First-principles data

Crystal	Symmetry	System	Functional	Remark	Result
InSnBr₃(101̄0)	R3̄	4.5 Å thick layer	optPBE-vdW	-	valence band maximum below the vacuum level 5.9 eV
Pt₄Ni₄Ga	-	thin film exposing the (100) face, slab thickness of about 8 Å, surface indexed in the ordered cell	DFT-LDA	-	DOS within ~0.2 eV of EF 1.514 states/eV per atom; spin polarisation near the Fermi level -43.07 %; maximum local spin moment 0.560 Bohr magnetons
Ni₂Cu₄Al	R3m	-	PET-OMat-S (machine-learned potential)	-	frequency of the lowest Γ-point optical mode (negative values denote imaginary frequencies) 55.88 cm⁻¹
RuCo2Ni3Al6	I4mm	-	rMS-RPBEl	-	DOS within ~0.4 eV of EF 0.312 states/eV per atom; spin polarisation near the Fermi level 8.14 %; maximum local spin moment 0.997 Bohr magnetons
Au₃In₅Sn(010)	Imm2	13.9 Å thick layer	DFT (PBEsol)	-	E_vac − EF 4.3 eV
AuCu3-type YPd₃(111)	-	9.4 Å thick layer	r2SCAN meta-GGA	-	E_vac − EF 4.0 eV
Sc₆SiSe₅	-	thin film exposing the (010) face, around 12 Å thick, {110} surface in the parent cubic setting, substitutional Y on the outermost Sc sites	r2SCAN meta-GGA	-	E_vac − EF 2.6 eV
Ba2BiSbO6	R-3	Zn substituting for Bi, 1 in 4	AM05+U	doubtful	total magnetic moment per cell 0.007 Bohr magnetons; maximum local spin moment 0.000 Bohr magnetons
ordered SrNi₂Mg₂.₅Zn₀.₅	Cmmm	-	BLYP	-	atomic volume 21 Å3/atom
V3B3C	Cmcm	-	PET-OMat-S (machine-learned potential)	-	frequency of the lowest Γ-point optical mode (negative values denote imaginary frequencies) 137.5 cm⁻¹
ordered Cd₀.₂Zn₀.₈S₀.₄Te₀.₆(010)	Cm	6.2 Å thick layer	optPBE-vdW	-	conduction band minimum below the vacuum level 3.9 eV
Sc₄GeAsTe₂	P2/m	-	HSE06 hybrid DFT	-	DOS within ~0.4 eV of EF 0.278 states/eV per atom
TaW₄Mo₄(100)	I4/mmm	18.9 Å thick layer	r2SCAN+SOC	doubtful: it includes the strain energy of another functional's geometry	γ_surf 3.9 J m-2
K₂PtC₆N₆	P3̄1m	B_C center, sublattice concentration 1/18	r2SCAN meta-GGA	-	calculated largest energy gap near the Fermi level 3.771 eV; calculated occupied-unoccupied gap 1.532 eV
GeSSe	Pmm2	-	HSE06+D3	-	calculated lowest direct bandgap 1.144 eV
Ag₂CdGeSe₂Te₂	Fmm2	-	DFT (PBEsol)	without LO-TO splitting	highest Γ-point phonon frequency 238 cm⁻¹